Crystal & System & Method & Remark & Result \\
\hline
hydrogenated amorphous silicon carbonitride (SiCN:H) with 39% H (modelled as Si36N22C28H54) & reaction Si-N + CH3OH → Si-OCH3 + H-N of one molecule with one Si-N bond, at one 1.72 Å bond picked as typical, with the attacked Si bonded to 2 N and 2 C, and the leaving N to 3 Si at angles of 113° and 121° to the bond & r2SCAN+rVV10 & the glass is a bond-switching model & zero-point energy correction to the pre-reaction complex energy (relative to the free gas and the empty glass) 0.02 eV \\
decomposition of surface-bound C2H2 to surface-bound CHC and hydrogen adatom on Rh(211) & - & RPBE//rev-vdW-DF2 & - & forward barrier E_a,fwd, referenced to the adsorbed reactant 0.20 eV; E_TS relative to the gas-phase reactant -2.05 eV \\
anatase TiO2:Al (2 Al replacing Ti, 1 O vacancy, 12-formula-unit cell) & one SQS supercell, lattice and ions fully relaxed & HSE06 on r2SCAN+rVV10 geometries & the same calculation in r2SCAN+rVV10 missed its lab check; these methods wrongly put other TiO2 phases below rutile & ΔE_tot w.r.t. the rutile-type phase -104.6 meV per formula unit \\
HCl/hydroxylated m-ZrO2(-111), θ(HCl) = 4.5 nm⁻², bridging OH before adsorption 4.5 nm⁻² & 1.33 nm² surface cell & r2SCAN+rVV10 & a rebuilt layer, which a real surface needn't reach; from a provisional projection & pre-modification mean ICOHP of the back bonds to O that survive, at surface Zr that becomes bonded to 1 added Cl -3.93 eV; mean ICOHP of the intact Zr–O back bonds after modification, for surface Zr bonded to 1 added Cl -4.01 eV \\